Computed values

- amorphous InGaZnO4 of low density (4.75 g/cm³), O atom (bonded to 1 In, 1 Ga and 1 Zn; 2.79 Å from the defect) at an O vacancy holding two H (charge +2; as one H on metal and a hydroxyl; the missing O was bonded to 2 In, 1 Ga and 1 Zn; nearest metals Ga at 1.9 Å, In at 2.2 Å, In at 2.6 Å, Zn at 2.6 Å and Zn at 3.5 Å): r2SCAN meta-GGA (remark: not checked against measurements; a learned potential made the glass; without the cell's charged background, about 0.2 eV higher per unit of positive charge; with the core hole its sign may differ) initial-state O 1s core-level shift (CLS) from the mean O binding energy in the defect-free film 0.26 eV, initial-state ΔBE(O 1s) vs. the same atom without the defect 0.28 eV
- amorphous In-Ga-Zn oxide (In:Ga:Zn = 1:3:6), O atom (bonded to 2 Ga and 1 Zn; 3.32 Å from the defect) at an O vacancy holding two H (charge +2; as one H on metal and a hydroxyl; the missing O was bonded to 1 Ga and 3 Zn; nearest metals Ga at 1.7 Å, Zn at 2.0 Å, Zn at 2.1 Å, Zn at 2.4 Å and Ga at 3.3 Å): r2SCAN meta-GGA (remark: not checked against measurements; a learned potential made the glass; includes a lasting rearrangement of the glass; without the cell's charged background, about 0.2 eV higher per unit of positive charge; with the core hole its sign may differ) initial-state O 1s core-level shift (CLS) from the mean O binding energy in the defect-free film -0.02 eV, initial-state ΔBE(O 1s) vs. the same atom without the defect 0.07 eV
- amorphous In-Ga-Zn oxide (In:Ga:Zn = 5:1:3), O atom (bonded to 3 In and 1 Zn; 2.84 Å from the defect) at an O vacancy holding two H (charge 0; as two H on metals; the missing O was bonded to 2 In and 1 Zn; nearest metals In at 2.1 Å, In at 2.1 Å, Zn at 2.2 Å, In at 3.2 Å and Zn at 3.2 Å): r2SCAN meta-GGA (remark: not checked against measurements; a learned potential made the glass; with the core hole its sign may differ) initial-state O 1s core-level shift (CLS) from the mean O binding energy in the defect-free film -0.13 eV, initial-state ΔBE(O 1s) vs. the same atom without the defect -0.11 eV
- a-InGaZnO (In:Ga:Zn = 4:2:3), O atom (neighbours Ga at 1.83 Å (which has 4 O), In at 2.11 Å (5 O), In at 2.14 Å (5 O)), defect-free, quenched sample 2: r2SCAN meta-GGA (remark: not checked against measurements; a learned potential made the glass) initial-state O 1s core-level shift (CLS) from the mean O binding energy in the defect-free film -0.37 eV
- amorphous In-Ga-Zn oxide (In:Ga:Zn = 4:1:1), O atom (bonded to 4 In; 2.92 Å from the defect) at an O vacancy holding one H (charge -1; as H on metal; the missing O was bonded to 3 In and 1 Zn; nearest metals Ga at 1.7 Å, In at 1.7 Å, In at 2.5 Å, In at 2.9 Å and Zn at 3.2 Å): r2SCAN meta-GGA (remark: not checked against measurements; a learned potential made the glass; metals trap two of the electrons, and in HSE06 such forms are almost never as stable as charge +1; without the cell's charged background, about 0.2 eV higher per unit of positive charge; with the core hole its sign may differ) initial-state O 1s core-level shift (CLS) from the mean O binding energy in the defect-free film 0.17 eV, initial-state ΔBE(O 1s) vs. the same atom without the defect -0.01 eV
- a-InGaZnO (In:Ga:Zn = 2:1:1), O atom (bonded to 1 In, 2 Ga and 1 Zn; 3.59 Å from the defect) at interstitial H (charge -1; as H on metal; nearest metals Zn at 1.6 Å, Zn at 1.7 Å, In at 2.6 Å, Ga at 2.9 Å and Zn at 3.2 Å): r2SCAN meta-GGA (remark: not checked against measurements; a learned potential made the glass; usually not the lowest form at this charge; includes a lasting rearrangement of the glass; without the cell's charged background, about 0.2 eV higher per unit of positive charge; with the core hole its sign may differ) initial-state O 1s core-level shift (CLS) from the mean O binding energy in the defect-free film 0.14 eV, initial-state ΔBE(O 1s) vs. the same atom without the defect -0.04 eV
- amorphous In-Zn oxide (In:Zn = 5:1), O atom (bonded to 4 In; 3.78 Å from the defect) at interstitial H (charge -1; as a hydroxyl; nearest metals Zn at 2.5 Å, In at 2.6 Å, In at 2.8 Å, In at 2.9 Å and In at 2.9 Å): r2SCAN meta-GGA (remark: not checked against measurements; a learned potential made the glass; it may ionize in a larger cell; metals trap two of the electrons, and in HSE06 such forms are almost never as stable as charge +1; includes a lasting rearrangement of the glass; without the cell's charged background, about 0.2 eV higher per unit of positive charge; with the core hole its sign may differ) initial-state O 1s core-level shift (CLS) from the mean O binding energy in the defect-free film 0.26 eV, initial-state ΔBE(O 1s) vs. the same atom without the defect -0.02 eV
- a-InGaZnO (In:Ga:Zn = 2:1:2), O atom (bonded to 2 In and 1 Zn; to 3 In and 1 Zn without the defect; 3.32 Å from the defect) at an O vacancy (charge +2; the missing O was bonded to 3 In; nearest metals In at 2.2 Å, In at 2.9 Å, In at 3.0 Å, Zn at 3.1 Å and Ga at 3.6 Å): r2SCAN meta-GGA (remark: not checked against measurements; a learned potential made the glass; without the cell's charged background, about 0.2 eV higher per unit of positive charge; with the core hole its sign may differ) initial-state O 1s core-level shift (CLS) from the mean O binding energy in the defect-free film -0.33 eV, initial-state ΔBE(O 1s) vs. the same atom without the defect -0.22 eV